First-principles data

HSE06 gives a defect pair of an O vacancy defect and Sn incorporated on the Hf sublattice in monoclinic HfO₂ (space group P2₁/c, No. 14) (S = 1/2 center of charge -1 and roughly C1 symmetry, on the O site coordinated by 3 Hf at 2.08 Å on average) a total spin population on the Hf atoms of 0.28 electrons, a total spin population on the O atoms of 0.34 electrons and a total spin population on the Sn atoms of 0.38 electrons.
DD-PBE0 on HSE06 geometries gives a Si-on-Hf antisite in HfSiO₄ (space group I4₁/amd, No. 141) (spin-1/2 center with charge +1 and roughly C1 symmetry) (remark: a lower, rearranged state exists) a total spin population on the Hf atoms of -0.01 electrons, a total spin population on the O atoms of 1.03 electrons and a total spin population on the Si atoms of -0.02 electrons.
r²SCAN on HSE06 geometries gives Si incorporated on the Hf sublattice in HfZrO₄ (space group Pc, No. 7) (polar orthorhombic, layer-by-layer Hf/Zr ordering on (001), defect charge -1, total spin 1/2, defect point group ≈ C1) a total spin population on the Hf atoms of 0.02 electrons, a total spin population on the O atoms of 0.33 electrons, a total spin population on the Si atoms of 0.60 electrons and a total spin population on the Zr atoms of 0.04 electrons.